r²SCAN on HSE06 geometries run on HfO2 (Pca21), hafnium-site tantalum complexed with hafnium-site lanthanum, charge -3, spin 1/2, about C1 symmetry, nucleus: O with 2 Hf at 2.03 to 2.09 Å and 1 Ta at 2.09 Å, 2.09 Å from the atom with the most spin (remark: the electron may be partly the host's own; in a test radical the isotropic part was over 25% off the all-electron value) finished: isotropic ¹⁷O HFCC = -3.27 MHz, A_dip(¹⁷O) (A∥ = A_iso + 2A_dip) = -4.06 MHz